Simulation summary

optB88-vdW//rev-vdW-DF2 gives COOH(ads) on CH3-precovered Ru(0001) with a CH3 areal density of 5.9 × 10^14 cm⁻² (1.02 nm² cell) (remark: the same calculation in rev-vdW-DF2 missed its lab check on clean surfaces) a formation energy (against H2O(g), CH4(g) and H2(g)) of 0.79 eV and a change in adsorption energy from the clean surface (positive if weaker) of -0.17 eV.
HSE predicts that oxygen interstitial close to the amorphous HfO2/amorphous InGaZnO4 interface (0.7 Å into the amorphous InGaZnO4 from interface 2, bonded to 1 Hf + 1 In + 1 O at charge +1, bonded to 2 Hf + 1 In at charge -2, Fermi level at the VBM of amorphous InGaZnO4, against O2 molecules) (remark: one site in one model; not checked against measurements) has a formation energy (charge +1) of -1.36 eV, a formation energy (charge 0) of 0.25 eV and a formation energy (charge -1) of 3.19 eV.
RPBE//rev-vdW-DF2 gives Rh(C2H4)2Cp adsorbed on Rh(211) precovered with 1.7 (Cp) per nm² (1.78 nm² cell) (remark: the same calculation in rev-vdW-DF2 missed its lab check on clean surfaces; the search may have missed a lower arrangement of the layer) a formation energy (against Rh(C2H4)2Cp(g)) of 0.89 eV and a change in adsorption energy from the clean surface (positive if weaker) of 1.16 eV.
r²SCAN gives Si substituting for C close to the interface between Al2O3 and 4H-SiC(0001) (0.5 Å into the 4H-SiC from interface 2, the C face, (000-1), of 4H-SiC against Al2O3, at a site bonded to 1 O + 3 Si, Fermi level at the VBM of 4H-SiC, against Si and graphite) (remark: one site in one model; not converged with the cell's size; not checked against measurements) a formation energy (charge +1) of 0.61 eV.
HSE06 (relaxed in HSE06) gives F_i in a-In-Ga-Zn-O (In:Ga:Zn = 1:2:1) (at a site where it rests at charge -1 as a fluoride ion, with F bonded to Ga at 2.03 Å, In at 2.32 Å, In at 2.58 Å, Fermi level at the conduction band minimum, against ½F2) (remark: a learned potential made the glass; not checked against measurements; one site in one model) a formation energy (charge -1) of -3.28 eV.
optB88-vdW//rev-vdW-DF2 gives Co/Si-terminated CoSi2(110) with adsorbed CH3N(CH2)CH2CH2N(CH3)CH3 (remark: the same calculation in rev-vdW-DF2 missed its lab check) a formation energy (against CH4(g), NH3(g) and H2(g)) of 4.35 eV.
RPBE//rev-vdW-DF2 gives Al/Ru-terminated RuAl(110) with adsorbed CHOH (remark: the same calculation in rev-vdW-DF2 missed its lab check) a formation energy (against CH4(g), H2O(g) and H2(g)) of 1.73 eV.
HISS predicts that O interstitial near SiO2 on polar-face 4H-SiC (2.0 Å into the amorphous SiO2 from interface 2, the C face, (000-1), of 4H-SiC against SiO2, bonded to 1 O + 1 Si at charge 0, bonded to 2 Si at charge -2, Fermi level at the VBM of 4H-SiC, against O2 molecules) (remark: one site in one model; its rebonding leaves an atom further out short of a bond; not converged with the cell's size; its depth differs with its charge; not checked against measurements) has a formation energy (charge -2) of 5.36 eV.
r²SCAN+rVV10//rev-vdW-DF2 gives SiH3 adsorbed on Si-terminated tetragonal WSi2(112) precovered with 18.5 W per nm² (1.24 nm² cell) (remark: the same calculation in rev-vdW-DF2 missed its lab check on clean surfaces; an adsorbed state may be short-lived; the layer is metastable) a formation energy (against SiH4(g) and H2(g)) of -3.22 eV.
r²SCAN+rVV10//rev-vdW-DF2 predicts that CH2OH* on I-precovered Mo(110), 6.2 I nm⁻² (1.12 nm² cell) (remark: the same calculation in rev-vdW-DF2 missed its lab check on clean surfaces) has a formation energy (against CH4(g), H2O(g) and H2(g)) of 1.43 eV and a change in adsorption energy from the clean surface (positive if weaker) of 0.96 eV.
HISS gives interstitial O near the monoclinic HfO2(001)/amorphous SiO2 interface (2.2 Å into the monoclinic HfO2 from interface 1, bonded to 2 Hf + 1 O at charge +2, bonded to 2 Hf + 1 Si at charge -2, Fermi level at the VBM of monoclinic HfO2, against O2 molecules) (remark: one site in one model; not converged with the cell's size; its depth differs with its charge; not checked against measurements) a formation energy (charge +2) of -2.70 eV.
optB88-vdW//rev-vdW-DF2 gives SiH3 adsorbed on Si-terminated Mo3Si(110) precovered with 5.9 O per nm² (1.35 nm² cell) (remark: the same calculation in rev-vdW-DF2 missed its lab check on clean surfaces) a formation energy (against SiH4(g) and H2(g)) of -0.89 eV and a change in adsorption energy from the clean surface (positive if weaker) of 0.10 eV.
r²SCAN gives interstitial O near the Al2SiO5/GaN(0001) interface (1.3 Å into the GaN from interface 2, the N face, (000-1), of GaN against Al2SiO5, bonded to 4 Ga at charge +2, bonded to 3 Ga at charge -2, Fermi level at the VBM of GaN, against O2 molecules) (remark: one site in one model; includes a wider rearrangement of the stack; not checked against measurements) a formation energy (charge -1) of 2.69 eV and a formation energy (charge -2) of 4.57 eV.
r²SCAN predicts that interstitial H near the interface of Al2O3 on cation-terminated In0.5Ga0.5As(001) (4.4 Å into the amorphous Al2O3 from interface 1, the upper cation-terminated (001) face of In0.5Ga0.5As against Al2O3, bonded to 1 O at charge +1, bonded to 1 Al at charge -1, Fermi level at the VBM of In0.5Ga0.5As, against H2 molecules) (remark: one site in one model; not checked against measurements) has a formation energy (charge 0) of 2.21 eV and a formation energy (charge -1) of 1.25 eV.
r²SCAN+rVV10//rev-vdW-DF2 predicts that Hf(CH3)/HfSi(210) (Si termination, lattice parameters b < c < a) (remark: the same calculation in rev-vdW-DF2 missed its lab check) has a formation energy (against Hf(s), CH4(g) and H2(g)) of 0.99 eV.
rev-vdW-DF2 predicts that AlH(CH3) adsorbed on the Al/Rh-terminated (110) surface of RhAl precovered with Al at 15.8 nm⁻² (1.01 nm² cell) (remark: this method missed its lab check on clean surfaces; the surface itself rearranges; an adsorbed state may be short-lived) has a formation energy (against Al(s) and CH4(g)) of 0.06 eV.
HSE gives interstitial H near the HfO2/GaN(0001) interface (1.1 Å into the amorphous HfO2 from interface 1, the Ga face, (0001), of GaN against HfO2, bonded to 1 O at charge +1, bonded to 1 Ga + 1 Hf at charge -1, Fermi level at the VBM of GaN, against H2 molecules) (remark: one site in one model; not checked against measurements) a formation energy (charge +1) of -3.05 eV.
HISS predicts that oxygen vacancy (V_O) in the vicinity of the Al2O3/Ge(001) interface (6.0 Å into the amorphous Al2O3 from interface 2, the lower (001) face of Ge against Al2O3, at a site bonded to 3 Al, Fermi level at the VBM of Ge, against O2 molecules) (remark: one site in one model; not checked against measurements) has a formation energy (charge 0) of 7.06 eV.
rev-vdW-DF2 gives cyclo[CCHCHCHCH] adsorbed on Si-terminated hexagonal MoSi2(10-11) (remark: this method missed its lab check) a formation energy (against CH4(g) and H2(g)) of 5.20 eV.
rev-vdW-DF2 gives CH3NCH on the (111) surface of platinum (remark: this method missed its lab check) a formation energy (against CH4(g), NH3(g) and H2(g)) of 1.65 eV.
rev-vdW-DF2 predicts that N on NbSi2(10-12), Si-terminated and precovered with 3.9 Si adatoms/nm² (1.53 nm² cell) (remark: this method missed its lab check on clean surfaces; the surface itself rearranges; the search may have missed a lower arrangement of the layer) has a formation energy (against NH3(g) and H2(g)) of -0.23 eV and a change in adsorption energy from the clean surface (positive if weaker) of 0.17 eV.
HSE06 (relaxed in HSE06) predicts that substitutional F on the O site in amorphous Ga-Zn-O (Ga:Zn = 1:1) (at an O site originally bonded to Ga at 1.83 Å, Ga at 1.84 Å, Zn at 1.98 Å, Fermi level at the conduction band minimum, against ½F2 and ½O2) (remark: a learned potential made the glass; not checked against measurements; one site in one model; includes a lasting rearrangement of the glass) has a formation energy (charge +1) of 0.51 eV.
RPBE//rev-vdW-DF2 gives SiH2CH3 adsorbed on Si-terminated PtSi(011) (axes b < a < c) precovered with 7.6 F per nm² (1.58 nm² cell) (remark: the same calculation in rev-vdW-DF2 missed its lab check on clean surfaces; the surface itself rearranges; the layer rearranges into a lower form than its reference; may include a further rebuilding of the surface) a formation energy (against CH4(g), SiH4(g) and H2(g)) of 0.69 eV and a change in adsorption energy from the clean surface (positive if weaker) of 0.93 eV.
rev-vdW-DF2 gives BH2 adsorbed on Ir(111) precovered with 1.9 hfac per nm² (1.61 nm² cell, hfac: hexafluoroacetylacetonate) (remark: this method missed its lab check on clean surfaces) a formation energy (against BH3(g) and H2(g)) of -2.19 eV.
DD-PBE0 gives O_i in a-In-Ga-Zn-O (In:Ga:Zn = 1:3:2) (at a site where it rests at charge 0 as a peroxide ion, with O bonded to Ga at 1.94 Å, Ga at 2.12 Å, and O bonded to Zn at 2.02 Å, Ga at 2.16 Å, Zn at 2.19 Å, Fermi level at the conduction band minimum, against ½O2) (remark: a learned potential made the glass; not checked against measurements, and a related check on crystals missed; one site in one model) a formation energy (charge 0) of 0.98 eV and a formation energy (charge -2) of -3.42 eV.
HSE06 (relaxed in HSE06) gives an intact N2 molecule in the interstitial space of amorphous In–Ga–Zn oxide (In/Ga/Zn = 2/1/2) (at a site beside a void where it rests at charge 0 as an N2 molecule, with N bonded to no metal, and N bonded to no metal, Fermi level at the conduction band minimum, against N2 gas) (remark: a learned potential made the glass; not checked against measurements; without dispersion; one site in one model; includes a lasting rearrangement of the glass) a formation energy (charge 0) of 1.66 eV.
DD-PBE0 gives interstitial O in amorphous In-Zn oxide (In:Zn = 1:1) (at a site where it rests at charge 0 as a peroxide ion, with O bonded to Zn at 1.99 Å, Zn at 2.16 Å, In at 2.21 Å, and O bonded to Zn at 2.12 Å, Zn at 2.19 Å, In at 2.30 Å, Fermi level at the conduction band minimum, against ½O2) (remark: a learned potential made the glass; not checked against measurements, and a related check on crystals missed; one site in one model; includes a lasting rearrangement of the glass) a formation energy (charge -2) of -1.01 eV.
HSE predicts that O vacancy in amorphous Ga–Zn–O with a cation ratio Ga:Zn of 2:1 (mean over 18 sites with 2 Ga + 1 Zn around the O site, Fermi level at the conduction band minimum, against ½O2) (remark: a learned potential made the glass; not checked against measurements) has a formation energy (charge +2) of 4.69 eV.
HISS predicts that interstitial O in amorphous In-Ga-Zn oxide (In:Ga:Zn = 2:1:3) (at a site where it rests at charge 0 as a peroxide ion, with O bonded to Zn at 2.01 Å, Ga at 2.13 Å, Zn at 2.39 Å, and O bonded to Zn at 1.98 Å, Zn at 2.09 Å, In at 2.50 Å, Fermi level at the conduction band minimum, against ½O2) (remark: a learned potential made the glass; not checked against measurements, and a related check on crystals missed; a single hole may be bound too weakly; one site in one model) has a formation energy (charge -1) of -0.01 eV.
HISS gives interstitial H near the interface of SiO2 on relaxed Si0.25Ge0.75(001) (5.7 Å into the amorphous SiO2 from interface 2, bonded to 1 O at charge +1, bonded to 1 Si at charge -1, Fermi level at the VBM of Si0.25Ge0.75, against H2 molecules) (remark: one site in one model; its depth differs with its charge; not checked against measurements) a formation energy (charge -1) of 2.16 eV.
HISS predicts that S on O's site near the interface of amorphous HfO2 on monolayer MoS2 (1.4 Å into the amorphous HfO2 from interface 2, at a site bonded to 3 Hf, Fermi level at the VBM of monolayer MoS2, against orthorhombic S8 and O2 molecules) (remark: one site in one model; includes a wider rearrangement of the stack; its depth differs with its charge; not checked against measurements) has a formation energy (charge +4) of -2.85 eV.
HSE06 (relaxed in HSE06) gives one added water molecule (whole or as two hydroxyls) in amorphous In-Ga oxide (In:Ga = 3:1) (at a site beside a void where it rests at charge 0 as two hydroxyls, with O bonded to In at 2.06 Å, In at 2.16 Å, and O bonded to In at 2.17 Å, In at 2.21 Å, Fermi level at the conduction band minimum, against water vapour) (remark: a learned potential made the glass; not checked against measurements, and a related check on crystals missed; without dispersion; one site in one model; includes a lasting rearrangement of the glass) a formation energy (charge 0) of -0.84 eV.